First-principles data

Al-site Ag at the [1-10] symmetric tilt Σ3 (112) grain boundary in CsCl-type RuAl, substituting on the most compressed Al site, one solute atom per 0.87 nm²
functional: r2SCAN
remark: not checked against measurements; a lower, rearranged form isn't counted; the host has moments that may be an artifact
segregation energy from a substitutional site in bulk RuAl (negative if bound): -0.19 eV